r²SCAN predicts that CuZrBa (space group P4/nmm) (remark: doubtful) has a Drude plasma frequency for light polarized along c of 2.317 eV.
PBEsol gives Zr2Ti3Al (space group R-3m) (remark: doubtful) a Drude plasma frequency for light polarized along c of 3.087 eV and a ρ_0λ along c of 12.04 10⁻¹⁶ Ω m².
r²SCAN gives Sn3AuSr (space group I4mm) (remark: doubtful) a Drude plasma frequency for light polarized along c of 2.075 eV.
PBEsol predicts that CuBa2N2 (space group I4/mmm) (remark: doubtful: two programs disagree under PBEsol) has a Drude plasma frequency for light polarized along c of 0.311 eV and a ρ_0λ along c of 1629 10⁻¹⁶ Ω m².